First-principles data

Fe on Ga's site next to Zn on Ga's site in wurtzite GaN (P63mc) (charge -1, spin 5/2, about Cs symmetry, nucleus: Ga with 4 N at 1.94 to 1.95 Å, 3.19 Å from the atom with the most spin, mean of 2 alike, the higher in isotropic coupling's size of 2 such) was studied in PBEsol on HSE06 geometries, where its ⁶⁹Ga quadrupole coupling constant equals 1.92 MHz and its net unpaired spin inside the atomic Voronoi polyhedron equals 0.013 electrons.